First-principles data

1. LiCs3F4 in C2/m, No. 12: DFT (r2SCAN) (remark: without LO-TO splitting) highest Γ-point phonon frequency 553 cm-1
2. Sr3CaPtO6 in R-3c, at 300 K: DFT (r2SCAN) cubic force at classical thermal amplitudes (% of harmonic) 15, four-phonon percentage of the total scattering rate of heat-carrying phonons 5, percent of lattice heat conduction due to interband phonon tunneling 7
3. Sr3AlHO4 in I4/mcm, holes: HSE06+SOC thermoelectric power at 600 K and a carrier density of 1e+18 cm⁻³ 666 uV/K, thermoelectric power at 600 K and a carrier density of 1e+19 cm⁻³ 469 uV/K, thermoelectric power at 600 K and a carrier density of 1e+20 cm⁻³ 285 uV/K, thermoelectric power at 600 K and a carrier density of 1e+21 cm⁻³ 144 uV/K
4. MoYB4 in Pbam, No. 55, at T = 600 K: DFT (r2SCAN) κL,a 17 W m-1 K-1, lattice thermal conductivity κl in the b direction 15 W m-1 K-1, c-axis phonon thermal conductivity kph 19 W m-1 K-1
5. Dy3NS3 in Pnma, No. 62: hybrid DFT (HSE06) ε∞ 6.09, optical index n 2.47, n_max − n_min 0.041, normal-incidence reflectance below the band gap 0.179, electronic part of the polarisability (αel) 22.0 Å³ per formula unit
6. MnSr2As2 in Cmc2_1, No. 36: r2SCAN+rVV10 and HSE06 elastic stiffness C44 25.6 GPa, elastic stiffness C55 36.8 GPa, elastic stiffness C66 34.6 GPa
7. AuYSrSe3 in P2_1/m, No. 11, hole-type charge carriers: HSE06+SOC thermoelectric power at room temperature and a carrier density of 1e+18 cm⁻³ 501 uV/K, thermoelectric power at room temperature and a carrier density of 1e+19 cm⁻³ 306 uV/K, thermoelectric power at room temperature and a carrier density of 1e+20 cm⁻³ 133 uV/K, thermoelectric power at room temperature and a carrier density of 1e+21 cm⁻³ 14 uV/K
8. Ca2Cu2HfS5 in C2/m, at 300 K: DFT (r2SCAN) lattice thermal conductivity 1.7 W m-1 K-1, κL (isotopically pure) 1.7 W m-1 K-1, lattice thermal conductivity including grain-boundary scattering (100 nm grains) 1.4 W m-1 K-1, phonon thermal diffusivity Dph 0.86 mm²/s, heat capacity at constant volume (Cv) 1.98 MJ/(m³ K), heat-capacity-weighted anharmonic phonon linewidth as a percentage of frequency 4.7